cubic perovskite BaZrO$_{3}$
functional: r²SCAN with the gap of HSE06, with independent particles
highest principal refractive index n$_{max}$ (λ → ∞): 2.03
single-oscillator energy E$_{0}$: 9.5 eV

MgIn2SnAs4 (I-42m)
functional: phonons at Γ and the response to a field (r²SCAN+rVV10)
static relative permittivity supplied to AMSET: 13.6
effective polar phonon energy: 28 meV

SrLaZnRuO6 (Pc)
functional: DFT-r2SCAN
max. atomic moment: 1.55 Bohr magnetons
net magnetization: 0.00 T
energy by which FM order is favored over the best competing order: -17 meV per magnetic atom

ScWO4 (Cmmm)
functional: r²SCAN+U
density: 6.93 g/cm³
energy relative to the most stable decomposition products: -14 meV/atom

Ag$_{2}$CdSiTe$_{3}$S (Cm)
functional: DFT-r2SCAN
theoretical Kane energy at the minimum direct band gap: 1.63 eV

ZrAuIn (F$\bar{4}$3m), (331)-oriented surface
functional: r²SCAN+rVV10
remark: may be polar
surface energy per unit area: 1.92 J m⁻²

Sr2In3 (Fdd2)
functional: DFT-r2SCAN
r.m.s. velocity on the Fermi surface: 4.50 10⁵ m/s
plasma frequency for light polarized along a: 3.21 eV
b-axis plasma frequency: 2.31 eV
plasma frequency for light polarized along c: 2.52 eV

chalcopyrite ZnGeSb$_{2}$
functional: HSEsol
average volume per atom: 27.7 Å^3/atom

Ga$_{2}$Sb$_{2}$C$_{4}$N$_{2}$H$_{16}$Se$_{7}$ (C2/c)
functional: DFT-HSE06
theoretical min. direct gap: 2.96 eV

AuBe5-type ZrNi5 (F-43m)
functional: DFT-r2SCAN
density: 8.70 g/cm³
energy relative to the most stable decomposition products: 0 meV/atom
cohesive energy (E$_{coh}$): 5.13 eV/atom
density of states at the Fermi level: 0.68 per eV per atom

La$_{2}$NiRhO$_{6}$ (P2$_{1}$/c), (11$\bar{1}$)-oriented surface
functional: DFT-r2SCAN
surface energy per unit area: 1.50 J m⁻²

Ta2V2C3 (C2/m)
functional: DFT-r2SCAN
electron-phonon resistivity at 300 K: 25.8 μΩ·cm

Sr3TiRuO7 (I4mm)
functional: r²SCAN+U
bulk modulus B$_{0}$: 158 GPa

Bi$_{2}$Ge$_{2}$S$_{5}$ (P$\bar{3}$m1)
functional: rev-vdW-DF2
magnetic moment per atom: 0.00 μB per atom

Mg$_{4}$TeSe$_{2}$S (P6$_{3}$/mmc)
functional: r²SCAN+rVV10
density: 4.11 g/cm³
energy relative to the most stable decomposition products: 51 meV/atom
cohesive energy (E$_{coh}$): 3.65 eV/atom

Al$_{4}$SnSb$_{2}$Te (I$\bar{4}$2m), (110)-oriented surface
functional: r²SCAN+rVV10
surface energy per unit area: 0.72 J m⁻²